Calculated properties

Crystal, System, Functional, Remark, d_min(N_ads-Ir_surf) [Å]
"pyridine adsorbed on Ir(111), with a quarter layer of O in fcc hollows (2×2)", "coverage 0.98 per nm², intact", rev-vdW-DF2, "at best metastable, as a reacted form is lower in r2SCAN+rVV10", 2.15
NH3 adsorbed on bare IrO2(110), "coverage 0.83 per nm², intact", vdW-DF2, the thin slab distorts, 2.14